Simulation summary

intermetallic Ti₃Pt₄ [I4/mmm]
functional: r2SCAN meta-GGA
ΔHf: -0.90 eV per atom

Ta5Mn4Rh [P4/mmm]
functional: MACE-MPA-0 (machine-learned potential)
ΔHf: -0.29 eV per atom

AgCu2 [Cmcm]
functional: MACE-MPA-0 (machine-learned potential)
ΔHf: 0.09 eV per atom

zinc metasilicate [Pmma]
functional: SOGGA
remark: doubtful: it includes the strain energy of another functional's geometry
ΔHf: -2.17 eV per atom
experiment: ZnSiO3 (phase not stated): formation enthalpy -1260 kJ/mol, or -2.612 eV/atom (298 K)

intermetallic VW₃ [Immm]
functional: r2SCAN meta-GGA
ΔHf: -0.09 eV per atom

BaMgAg₂V₂O₈ [P-3]
functional: HSE06 hybrid DFT
ΔHf: -2.25 eV per atom

intermetallic Co₂PdNi₆ [C2/m]
functional: r2SCAN+rVV10
remark: doubtful: it includes the strain energy of another functional's geometry
ΔHf: 0.03 eV per atom

Sr₈NbRuO₁₂ (strontium niobium ruthenium oxide) [R-3]
functional: r2SCAN meta-GGA
ΔHf: -2.87 eV per atom

barium titanium trisulfide [P3m1]
functional: r2SCAN meta-GGA
ΔHf: -1.57 eV per atom

C₂N₂Te₃ [Pnma]
functional: r2SCAN+rVV10
ΔHf: 0.50 eV per atom

Zn₃Sn₃Se₅Te [C2/m]
functional: r2SCAN meta-GGA
ΔHf: -0.35 eV per atom

Pb₃ZnTe₄ (lead zinc telluride) [R-3m]
functional: DFT (PBEsol)
ΔHf: -0.29 eV per atom

PNbO₄ [C2/c]
functional: LAK
ΔHf: -2.30 eV per atom

ZrTa3Ga2 [Fmm2]
functional: OFR2
remark: doubtful: it includes the strain energy of another functional's geometry
ΔHf: -0.32 eV per atom

Pd5Si2 [C2/c]
functional: optPBE-vdW
ΔHf: -0.53 eV per atom

Sc₅Ga₂C₃ (scandium gallium carbide) [R-3m]
functional: DFT (PBEsol)
ΔHf: -0.49 eV per atom